Within v2-sregTM, a neutral Br vacancy (V_Br) in BrCsI2 [Pnma, orthorhombic] (32-atom cell) is found to have a total spin magnetic moment of the cell of 1.001 μB and a largest local spin magnetic moment μ_spin of 0.343 μB.

A neutral I vacancy (V_I) (site 1 of 2) in Ba2I6KTl [R3, rhombohedral] (30-atom cell) was studied in DFT-PBEsol, where its total spin magnetic moment of the cell equals 1 μB and its largest local spin magnetic moment μ_spin equals 0.174 μB.

Within DFT (r2SCAN), a neutral H vacancy (V_H) (2-fold site) in Cu2H3KO10Se2 [C2/m, monoclinic] (36-atom cell) (remark: doubtful: the moment doesn't fit the electron count, so bands are partly filled on this k-mesh) is found to have a total spin magnetic moment of the cell of 3.495 μB and a largest local spin magnetic moment μ_spin of 0.615 μB.

Within DFT (r2SCAN), Re substituting for Cu in MgCu2SiS4 [Pmn21] (1 in 8) is found to have a total spin magnetic moment of the cell of 2 μB.